DFT results

According to transition-state theory on HSE06-D3(BJ)//r²SCAN+rVV10, the reaction AsH3(g) → AsH2* + H* (dissociative adsorption; AsH2 goes to the Ga atom and H to the As atom) at two bonded surface atoms (bare Ga and bare As) on clean GaAs (110) facet (surface supercell of 1.35 nm²) (remark: r2SCAN+rVV10 missed its lab check on barriers) has a log10 of the rate in s⁻¹ per unoccupied site for gas-phase reactant at 1 Torr crossing the barrier at 400 °C of -0.6, a log10 of the rate in s⁻¹ per unoccupied site for gas-phase reactant at 1 Torr crossing the barrier at 550 °C of 0.0, a log10 of the rate in s⁻¹ per unoccupied site for gas-phase reactant at 1 Torr crossing the barrier at 700 °C of 0.5, a log10 k (s⁻¹) for barrier crossing from the adsorbed state, 400 °C of 3.7, a log10 k (s⁻¹) for barrier crossing from the adsorbed state, 550 °C of 5.3 and a log10 k (s⁻¹) for barrier crossing from the adsorbed state, 700 °C of 6.4.
At the transition-state theory on r²SCAN+rVV10 level, the reaction O-TaCl4* + GeH4 → O-TaHCl3* + GeH3Cl (ligand swap with a co-reactant; following O-H* + TaCl5 → O-TaCl4* + HCl; the grafted Ta is bonded to one O and one OH of the surface) on α-cristobalite SiO2(101) with 4.9 single silanols per nm² (1.63 nm² cell) (remark: not checked against measurements; the products lie above the transition state) shows a log10 of the rate in s⁻¹ per unoccupied site for gas-phase reactant at 1 Torr crossing the barrier at 100 °C of -9.3, a log10 of the rate in s⁻¹ per unoccupied site for gas-phase reactant at 1 Torr crossing the barrier at 200 °C of -6.7, a log10 of the rate in s⁻¹ per unoccupied site for gas-phase reactant at 1 Torr crossing the barrier at 300 °C of -5.0, a log10 of the rate in s⁻¹ per unoccupied site for gas-phase reactant at 1 Torr crossing the barrier at 400 °C of -3.7, a log10 k (s⁻¹) for barrier crossing from the adsorbed state, 100 °C of -3.3 and a log10 k (s⁻¹) for barrier crossing from the adsorbed state, 200 °C of -0.1.
At the transition-state theory on r²SCAN+rVV10 level, the reaction Si2H6(g) → SiH3* + SiH3* (dissociative adsorption; SiH3 goes to the Ge adatom and SiH3 to the Ge rest atom) at an adatom and the nearest rest atom (bare Ge and bare Ge) on clean Ge(111)-2×2 adatom surface (surface supercell of 1.66 nm²) (remark: this method missed its lab check on barriers) shows a log10 of the rate in s⁻¹ per unoccupied site for gas-phase reactant at 1 Torr crossing the barrier at 300 °C of -2.1, a log10 of the rate in s⁻¹ per unoccupied site for gas-phase reactant at 1 Torr crossing the barrier at 400 °C of -1.4, a log10 of the rate in s⁻¹ per unoccupied site for gas-phase reactant at 1 Torr crossing the barrier at 500 °C of -0.9, a log10 k (s⁻¹) for barrier crossing from the adsorbed state, 300 °C of 4.6, a log10 k (s⁻¹) for barrier crossing from the adsorbed state, 400 °C of 5.5 and a log10 k (s⁻¹) for barrier crossing from the adsorbed state, 500 °C of 6.3.
According to transition-state theory on rev-vdW-DF2//r²SCAN+rVV10, the ligand transfer O* + CF4 → O-CF3* + F*, which hands F to a top Al atom (originally bonded to 3 O) on adsorbate-free α-Al2O3(0001) (cell area 1.37 nm²) (remark: not checked against measurements) has a base-10 logarithm of the forward rate per unoccupied site in s⁻¹, from the gas at 1 Torr, 150 °C of -14.2, a base-10 logarithm of the forward rate per unoccupied site in s⁻¹, from the gas at 1 Torr, 250 °C of -11.0, a base-10 logarithm of the forward rate per unoccupied site in s⁻¹, from the gas at 1 Torr, 350 °C of -8.9, a log10 k (k in s⁻¹) at 150 °C, starting from the adsorbed state of -6.7, a log10 k (k in s⁻¹) at 250 °C, starting from the adsorbed state of -3.1 and a log10 k (k in s⁻¹) at 350 °C, starting from the adsorbed state of -0.6.
At the transition-state theory on RPBE//r²SCAN+rVV10 level, the etch step (*Si)(*SiH)2SiH + CF2(g) → (*Si)(*SiH)SiH-CF2-*SiH (CF2 inserting into the Si-Si chain bond) on Si(110) with a single hydrogen atom chemisorbed on each first-layer silicon atom (in-plane cell area of 1.25 nm²) (remark: r2SCAN+rVV10 missed its lab check on barriers) shows a log10 of the forward rate per vacant site (s⁻¹) from the gas at a reactant partial pressure of 1 Torr and 25 °C of -11.5, a log10 of the forward rate per vacant site (s⁻¹) from the gas at a reactant partial pressure of 1 Torr and 250 °C of -6.0 and a log10 of the forward rate per vacant site (s⁻¹) from the gas at a reactant partial pressure of 1 Torr and 600 °C of -3.0.
According to transition-state theory on r²SCAN+rVV10, the reaction C2H2(g) → C2H2* (addition to dangling bonds; one C atom bonds to each site) at two top atoms that surface each other across a trough (bare Ge and bare Ge) on otherwise H-passivated Si(110) surface (surface supercell of 1.25 nm²) (remark: this method missed its lab check on barriers; a lower path may exist) has a log10 of the rate in s⁻¹ per unoccupied site for gas-phase reactant at 1 Torr crossing the barrier at 400 °C of 4.4, a log10 of the rate in s⁻¹ per unoccupied site for gas-phase reactant at 1 Torr crossing the barrier at 600 °C of 4.4, a log10 of the rate in s⁻¹ per unoccupied site for gas-phase reactant at 1 Torr crossing the barrier at 800 °C of 4.4 and a log10 of the rate in s⁻¹ per unoccupied site for gas-phase reactant at 1 Torr crossing the barrier at 1000 °C of 4.5.
At the transition-state theory on rev-vdW-DF2//r²SCAN+rVV10 level, the reaction SiH4(g) → SiH3* + H* (dissociative adsorption; SiH3 goes to the Sn atom and H to the Ge atom) at neighbouring atoms of two dimers in one row (bare Ge and bare Sn) on bare Ge(001)-2×1 surface (surface supercell of 2.56 nm²) (remark: r2SCAN+rVV10 missed its lab check on barriers) shows a log10 of the rate in s⁻¹ per unoccupied site for gas-phase reactant at 1 Torr crossing the barrier at 300 °C of -1.4, a log10 of the rate in s⁻¹ per unoccupied site for gas-phase reactant at 1 Torr crossing the barrier at 400 °C of -0.8, a log10 of the rate in s⁻¹ per unoccupied site for gas-phase reactant at 1 Torr crossing the barrier at 500 °C of -0.3, a log10 k (s⁻¹) for barrier crossing from the adsorbed state, 300 °C of 5.9, a log10 k (s⁻¹) for barrier crossing from the adsorbed state, 400 °C of 6.8 and a log10 k (s⁻¹) for barrier crossing from the adsorbed state, 500 °C of 7.4.
At the transition-state theory on RPBE//r²SCAN+rVV10 level, the reaction N2(g) → N2* (addition to dangling bonds; one N atom bonds to each site) at an atom of a step's edge and a top atom bonded to it (bare C and bare Si) on otherwise H-passivated 4H-SiC(0001) surface with bilayer-high steps (surface supercell of 2.62 nm²) (remark: r2SCAN+rVV10 missed its lab check on barriers) shows a log10 of the rate in s⁻¹ per unoccupied site for gas-phase reactant at 1 Torr crossing the barrier at 1100 °C of -3.4, a log10 of the rate in s⁻¹ per unoccupied site for gas-phase reactant at 1 Torr crossing the barrier at 1350 °C of -2.5 and a log10 of the rate in s⁻¹ per unoccupied site for gas-phase reactant at 1 Torr crossing the barrier at 1600 °C of -1.9.
At the transition-state theory on RPBE//r²SCAN+rVV10 level, the reaction SiH4(g) → SiH3* + H* (dissociative adsorption; SiH3 goes to the As atom and H to the Si atom) at the two atoms of one dimer (bare Si and bare As) on clean Si(001)-2×1 (2.36 nm² cell) (remark: r2SCAN+rVV10 missed its lab check on barriers) shows a log10 of the rate in s⁻¹ per unoccupied site for gas-phase reactant at 1 Torr crossing the barrier at 400 °C of -2.6, a log10 of the rate in s⁻¹ per unoccupied site for gas-phase reactant at 1 Torr crossing the barrier at 600 °C of -1.2, a log10 of the rate in s⁻¹ per unoccupied site for gas-phase reactant at 1 Torr crossing the barrier at 800 °C of -0.3 and a log10 of the rate in s⁻¹ per unoccupied site for gas-phase reactant at 1 Torr crossing the barrier at 1000 °C of 0.3.